| formula | system | functional | remark | result |
|---|---|---|---|---|
| surface reaction N₂H₄* → NH₂NH* + H* over Mo(321) in the presence of 1.8 adsorbed acac groups per nm² | 1.67 nm² cell, acac: acetylacetonate | rev-vdW-DF2 | the layer has a lower arrangement that the search missed | N-H bond length in the transition state (breaking bond) 1.32 Å; absolute value of the transition-state imaginary frequency, frozen slab 1171 cm^-1; net QTAIM charge on the adsorbate in the transition state -0.35 e; ZPE correction to Ea,fwd -0.19 eV |
| amorphous-phase Sc₂O₃ | one triplet O2 molecule, static structure, most stable location in one simulation box, center-to-nearest-atom distance in undisturbed glass: 2.32 Å, shortest contact: O···Sc 2.38 Å | r2SCAN+rVV10 | a learned potential made the glass; the search can miss sites where the gas takes an electron or reacts; the gas is partly an ion, which semilocal DFT favours; some of the gas's spin passes to the glass | net Bader charge on the molecule -0.40 e; retained fraction of the free molecule's spin moment, m/m_free 0.79; bond distance within the molecule 1.265 Å; maximum displacement d_max of any glass atom 0.16 Å; glass strain energy 0.25 eV |
| TiN(001)/m-ZrO₂(010)/TiN(001) stack with 5.5 extra O atoms per nm² | O on N's site (in the electrode's outer plane; nearest its centre are O at 0.0 Å, Ti at 2.1 Å and Ti at 2.1 Å) in a stack | PBEsol on r2SCAN geometries | atoms' shifts narrowly missed their lab check; one small model of the interface | defect-induced initial-state N 1s binding-energy shift for one atom 3.0 Å from the defect center (lower-valued of 2 site types at that distance) -0.04 eV; defect-induced ΔEB(N 1s) (initial state, one atom 3.0 Å from the defect center, higher of 2 distinct values there) 0.03 eV; initial-state contribution to the defect-induced O 1s binding-energy shift of an atom 3.1 Å from the defect's center -0.01 eV; defect-induced initial-state N 1s binding-energy shift for one atom 3.1 Å from the defect center (lower-valued of 2 site types at that distance) -0.01 eV; defect-induced ΔEB(N 1s) (initial state, one atom 3.1 Å from the defect center, higher of 2 distinct values there) 0.07 eV |
| clean m-ZrO₂(1̄11) | C atom (in C2H5; bonded to 2 H and C, and to Zr of the surface; C-C 1.52 Å, C-surface Zr 2.27 Å) of the adsorbed product of the step ZnEt* → Zn* + Et* (earlier: ZnEt2 dissociates at its bond to Et), coverage 0.75 × 10¹⁴ cm⁻² | r2SCAN+rVV10 | the product may have lower forms | shortest C–H bond length 1.09 Å; longest C-H bond distance 1.10 Å; height relative to the topmost heavy atom of the surface before adsorption 1.4 Å |
| interstitial H near the interface of ZrO₂/SiO₂ on Si(001) | 2.1 Å into the amorphous SiO2 from interface 2, the first interface of SiO2 with ZrO2, bonded to 1 O at charge +1, bonded to 1 Zr at charge -1, Fermi level at the VBM of Si, against H2 molecules | r2SCAN | one site in one model; not checked against measurements | E^f (q = +1) 0.10 eV; E^f (q = 0) 2.28 eV; E^f (q = -1) 0.49 eV |
| clean (110) face of GaSb | reaction Zn(CH3)2(g) → ZnCH3* + CH3* (dissociative adsorption; ZnCH3 goes to the Sb atom and CH3 to the Ga atom) at two bonded surface atoms (bare Ga and bare Sb), cell cross-section 1.58 nm² parallel to the surface | r2SCAN+rVV10 | - | R(Zn-Sb) in the transition-state geometry, new bond 2.92 Å; R(C-Ga) in the transition-state geometry, new bond 2.16 Å; R(Zn-C) in the transition-state geometry, bond broken 2.24 Å; lower bound on the imaginary mode frequency at the first-order saddle point 47 cm^-1 |
| Rh(C₂H₄)₂* ⟶ Rh(C₂H₄)* + C₂H₄* on Al/Rh-terminated RhAl(110) with an Al(CH₃) areal density of 4.0 per nm² | 1.01 nm² of surface per periodic cell | harmonic transition-state theory on optB88-vdW//rev-vdW-DF2 | the same calculation in rev-vdW-DF2 missed its lab check on clean surfaces' barriers; the layer rearranges into a lower form than its reference | lg(k_rev/s⁻¹) at 300 °C, site-normalised, unit coverages 1.7 |
| gas-phase reaction Hf(CH3O)3Cp + SiH3NHSiH3 → Hf(N(SiH3)2)(CH3O)3 + CpH | second reactant: a molecular model of an imide bridge; surface modeled: silicon nitride | transition-state theory with Eckart tunneling on ωB97M-V//ωB97X-D3(BJ) | not checked against measurements | log₁₀ of the second-order rate constant (cm³ molecule⁻¹ s⁻¹) in the infinite-pressure limit at 100 °C -30.0; log₁₀ of the second-order rate constant (cm³ molecule⁻¹ s⁻¹) in the infinite-pressure limit at 200 °C -27.1; log₁₀ of the second-order rate constant (cm³ molecule⁻¹ s⁻¹) in the infinite-pressure limit at 300 °C -25.1; log₁₀ of the second-order rate constant (cm³ molecule⁻¹ s⁻¹) in the infinite-pressure limit at 400 °C -23.6 |